Calculated properties

When a Ga atom (bonded to 4 O at 1.83 to 1.87 Å) in amorphous phase of In-Ga-Zn-O with 2:2:1 cation stoichiometry (sample 6, generated by quenching, no defect introduced) is calculated with LAK on r²SCAN geometries (remark: such values missed their lab check; a learned potential made the glass), the ⁷¹Ga QCC (C_Q) is 14.7 MHz.
We ran r2SCAN on a Ga atom (bonded to 4 O at 1.83 to 1.91 Å) in amorphous InGaO_x (In/Ga = 1/1) (sample 2, generated by quenching, no defect introduced) (remark: such values missed their lab check; a learned potential made the glass) and found that its ⁷¹Ga QCC (C_Q) is -19.8 MHz and its electric field gradient asymmetry parameter is 0.48.